Calculated properties

compound	system	functional	remark	result
C on S's site beside C on S's site across the layer in free-standing monolayer 2H-WS2	-	HSE06	such sites, shapes and spins missed their lab check	N_↑ − N_↓ (q = +1) 1 Bohr magnetons; N_↑ − N_↓ (q = 0) 0.0 Bohr magnetons; N_↑ − N_↓ (q = -1) 1 Bohr magnetons; N_↑ − N_↓ (q = -2) 0.0 Bohr magnetons
a Si vacancy near the interface of HfSiO4 on Si(001)	8.6 Å into the Si from interface 1, the upper (001) face of Si against HfSiO4, at a site bonded to 4 Si	HSE06	one site in one model; the defect moves or rebonds away from this site	net spin moment, q = -1 1 Bohr magnetons; closest Si–Si distance across the vacancy at charge -1 2.42 Å; largest Hirshfeld-projected spin on any one atom, an Si atom, charge state -1 0.45 Bohr magnetons
interstitial H near the interface of HfO2 on Ge(001)	0.2 Å into the Ge from interface 1, the upper (001) face of Ge against HfO2, bonded to 1 O at charge +1, bonded to 1 O at charge -1	HSE06	one site in one model; the H stays a proton, with its electrons on the stack's own atoms	net spin moment, q = -1 0.00 Bohr magnetons; nearest-neighbour distance of the H atom (H–O), q = -1 0.960 Å; q_IAO(H), charge state -1 0.36 e
an O dangling bond (backed by three Hf) with F in place of the O near the interface of amorphous HfO2 on monolayer MoS2	1.5 Å into the amorphous HfO2 from interface 2	HSE06+D3(BJ)	one site in one model	net spin moment, q = 0 0.00 Bohr magnetons; nearest-neighbour distance of the F atom (F–Hf), q = 0 2.110 Å; q_IAO(F), charge state 0 -0.52 e
N-vacancy defect near the interface between SiO2 and GaN(1-100)	0.5 Å into the GaN from interface 1, at a site bonded to 3 Ga + 1 Si	HSE06	one site in one model; the carrier is trapped on other atoms nearby	net spin moment, q = 0 1 Bohr magnetons; closest Ga–Ga distance across the vacancy at charge 0 2.60 Å; largest Hirshfeld-projected spin on any one atom, an Ga atom, charge state 0 0.55 Bohr magnetons
O-decorated V_N near the interface between Al2SiO5 and GaN(0001)	1.5 Å into the GaN from interface 1, the Ga face, (0001), of GaN against Al2SiO5	HSE06	one site in one model	net spin moment, q = 0 1 Bohr magnetons; nearest-neighbour distance of the O atom (O–Ga), q = 0 1.906 Å; q_IAO(O), charge state 0 -0.73 e; largest Hirshfeld-projected spin on any one atom, an Ga atom, charge state 0 0.38 Bohr magnetons
interstitial H near the interfaces of the Si(001)/SiO2/ZrO2 stack	0.7 Å into the amorphous SiO2 from interface 2, the first interface of SiO2 with ZrO2, bonded to 1 O at charge +1, bonded to 1 Zr at charge -1	HSE06	one site in one model	net spin moment, q = +1 0.00 Bohr magnetons; nearest-neighbour distance of the H atom (H–O), q = +1 0.961 Å; q_IAO(H), charge state +1 0.43 e
O vacancy near the o-HfO2(100)/a-SiO2 interface	3.0 Å into the amorphous SiO2 from interface 1, at a site bonded to 2 Si	HSE06	one site in one model	net spin moment, q = +1 1 Bohr magnetons; closest Si–Si distance across the vacancy at charge +1 3.67 Å; largest Hirshfeld-projected spin on any one atom, an Si atom, charge state +1 0.67 Bohr magnetons